Calculated properties

- YNiSi (P4/nmm), interstitial H: r²SCAN interstitial hydrogen binding energy 0.67 eV, effective volume of one added hydrogen atom 1.6 Å^3, net cell magnetic moment change ΔM for one added H atom 1.23 Bohr magnetons
- monoclinic intermetallic SmHo₂Ni₂ (C2/m, #12), point defect Hᵢ: r²SCAN (remark: 4f moments left out) interstitial hydrogen binding energy 0.93 eV, effective volume of one added hydrogen atom 3.2 Å^3, net cell magnetic moment change ΔM for one added H atom -1.32 Bohr magnetons
- tetragonal intermetallic LaPd (I4₁/amd, #141), point defect Hᵢ: r²SCAN interstitial hydrogen binding energy 0.66 eV, effective volume of one added hydrogen atom 1.2 Å^3, net cell magnetic moment change ΔM for one added H atom 0.00 Bohr magnetons
- hexagonal Ir₆BeSn₅B (iridium beryllium tin boride) (P6̄2m, #189), point defect Hᵢ: r²SCAN interstitial hydrogen binding energy -0.82 eV, effective volume of one added hydrogen atom 6.4 Å^3, net cell magnetic moment change ΔM for one added H atom 0.00 Bohr magnetons
- tetragonal intermetallic Pt₂NiAl (P4/mmm, #123), point defect Hᵢ: r²SCAN interstitial hydrogen binding energy -0.36 eV, effective volume of one added hydrogen atom 2.1 Å^3, net cell magnetic moment change ΔM for one added H atom -0.85 Bohr magnetons
- tetragonal BLiS₄Si (I4̄, #82), point defect Hᵢ: r²SCAN interstitial hydrogen binding energy -1.41 eV, effective volume of one added hydrogen atom 16.2 Å^3, net cell magnetic moment change ΔM for one added H atom 1 Bohr magnetons
- Re2AlSi3 (Amm2), interstitial H: r²SCAN interstitial hydrogen binding energy -1.88 eV, effective volume of one added hydrogen atom 5.3 Å^3, net cell magnetic moment change ΔM for one added H atom 0.00 Bohr magnetons
- hexagonal intermetallic Mg₃Ir (P6₃cm, #185), point defect Hᵢ: r²SCAN interstitial hydrogen binding energy 0.31 eV, effective volume of one added hydrogen atom 3.0 Å^3, net cell magnetic moment change ΔM for one added H atom 0.00 Bohr magnetons